{"compound": "Tb3Cu4Ge4", "space_group": "Immm", "method": "r²SCAN", "density of states at the Fermi level [per eV per atom]": 0.19}
{"compound": "BiFe6O2(PO4)6", "space_group": "Pm", "method": "r2SCAN+U", "density of states at the Fermi level [per eV per atom]": 0.17}
{"compound": "ScTa2Fe3", "space_group": "P4/mmm", "method": "r²SCAN", "density of states at the Fermi level [per eV per atom]": 0.51}
{"compound": "Mg2Pd4InSn", "space_group": "R-3m", "method": "r²SCAN", "density of states at the Fermi level [per eV per atom]": 0.32}
{"compound": "TaAuZn2", "space_group": "P4mm", "method": "r²SCAN", "density of states at the Fermi level [per eV per atom]": 0.27}
{"compound": "YCu3O4", "space_group": "Pm-3n", "method": "r2SCAN+U", "density of states at the Fermi level [per eV per atom]": 0.22}
{"compound": "MnNi2Al5", "space_group": "I4/mmm", "method": "r²SCAN", "density of states at the Fermi level [per eV per atom]": 0.23}
{"compound": "Ru4AgGa5", "space_group": "P4/mmm", "method": "r²SCAN", "density of states at the Fermi level [per eV per atom]": 0.63}
{"compound": "RbAmSe4", "space_group": "P4/nbm", "method": "r2SCAN+rVV10", "density of states at the Fermi level [per eV per atom]": 0.35}
{"compound": "SmGaSb2", "space_group": "C222_1", "method": "r2SCAN+rVV10", "density of states at the Fermi level [per eV per atom]": 0.20}
{"compound": "Ga2Sn", "space_group": "P6_3/mmc", "method": "r²SCAN", "density of states at the Fermi level [per eV per atom]": 0.41}
{"compound": "Zr2VNi9", "space_group": "P4/mmm", "method": "r²SCAN", "density of states at the Fermi level [per eV per atom]": 0.35}